DFT results

At the r2SCAN meta-GGA level, Zn2Gd (Imma) shows an energy gain ΔE of the spin-spiral (SS) state vs. the lowest collinear state of 0.0 meV per magnetic atom, a spin-spiral rotation angle per unit length of 0 ° per nm, an angle away from parallel or antiparallel alignment for the spiral's nearest rotating spins of 0.00 ° and a proportion of the spin-twist energy penalty cancelled by competing interactions of 5 %.
According to r2SCAN meta-GGA, MnK2Se2 (Ibam) has an energy gain ΔE of the spin-spiral (SS) state vs. the lowest collinear state of 0.0 meV per magnetic atom, a spin-spiral rotation angle per unit length of 0 ° per nm, an angle away from parallel or antiparallel alignment for the spiral's nearest rotating spins of 0.00 ° and a proportion of the spin-twist energy penalty cancelled by competing interactions of 100 %.